{"compound": "silicon", "space_group": "No. 227", "system": "substitutional Re on the Si site at the 90° Shockley partial dislocation, Burgers vector 1/6⟨112⟩, line along ⟨110⟩, glide plane (111), core structure: glide set, with the double-period reconstruction, one defect per 15.4 Å of line", "method": "r2SCAN", "distance from Re to its nearest atom (at the core, charge -1) [Å]": 2.31, "Löwdin charge of Re (at the core, charge -1) [e]": 0.10, "distance of its best site from the core's centre (charge -1) [Å]": 0.1, "excess Voronoi volume of its best site in the clean core (charge -1) [%]": 2.3}